[r2SCAN+rVV10] ilmenite-type TlSbO3, at 300 K: phonon thermal conductivity along the a axis = 4.8 W/(m·K), lattice thermal conductivity along the b axis = 4.8 W/(m·K), c-axis phonon thermal conductivity kph = 0.76 W/(m·K)
[DFT (r2SCAN)] Tb2S3 (Pnma): one-dimensional rms displacement of Tb atoms at 298 K = 0.079 angstrom, one-dimensional rms displacement of S atoms at 298 K = 0.082 angstrom
[HSE06+SOC] Cs3CdBr5 (I4/mcm), n-type carriers: peak thermoelectric power factor per relaxation time at 300 K = 2.7 ×10¹⁰ W/(m K² s), peak thermoelectric power factor per relaxation time at 600 K = 7.0 ×10¹⁰ W/(m K² s), peak thermoelectric power factor per relaxation time at 900 K = 11 ×10¹⁰ W/(m K² s)
[r2SCAN+U and PBEsol+U] Ag2FeAlO4 (P-3m1): εs = 13.5
[DFT (r2SCAN)] Nd4Si3S12 (R3c), at 300 K: phonon thermal conductivity = 0.54 W/(m·K), phonon thermal conductivity of the isotopically pure crystal = 0.54 W/(m·K), κph with boundary scattering for 100 nm grains = 0.50 W/(m·K), lattice heat diffusivity = 0.33 mm²/s, volumetric heat capacity at constant volume = 1.62 MJ/(m³ K), heat-capacity-weighted anharmonic phonon linewidth as a percentage of frequency = 3.5
[r2SCAN+rVV10] GaGeAsSe (P3m1), at 300 K: phonon thermal conductivity along the a axis = 26 W/(m·K), lattice thermal conductivity along the b axis = 26 W/(m·K), c-axis phonon thermal conductivity kph = 2.2 W/(m·K)
[r2SCAN and r2SCAN+rVV10] ZnGa2TeSe3 (P1): highest longitudinal-optic (LO) polar mode frequency = 268 cm⁻¹
[r2SCAN+rVV10] GaCrSe3 (Cmc21): mass-specific isochoric heat capacity at 298 K = 0.325 kJ/(kg K)